Q: What does MACE-MPA-0 (machine-learned potential) give for Au4SrP2 in R-3m?
A: The elastic stiffness coefficient c44 is 11.13 GPa, the Poisson's ratio νH in the Hill approximation is 0.434, the polycrystalline longitudinal sound velocity is 2.712 km s⁻¹, the transverse sound velocity vt of the polycrystalline aggregate is 0.923 km s⁻¹ and the elastic Debye temperature θD is 114.3 K.